Calculated properties

- non-crystalline InGaZnO4, O atom (bonded to 2 In and 2 Zn; 3.58 Å from the defect) at interstitial H (charge +1; as a hydroxyl; nearest metals Ga at 2.3 Å, In at 2.7 Å, In at 2.8 Å, Ga at 2.8 Å and In at 3.0 Å): r²SCAN (remark: not checked against measurements; a learned potential made the glass; without the cell's charged background, about 0.2 eV higher per unit of positive charge; with the core hole its sign may differ) initial-state O 1s core-level binding energy shift relative to the O average in the defect-free film 0.19 eV, initial-state O 1s core-level binding energy shift relative to the same atom in the defect-free structure 0.11 eV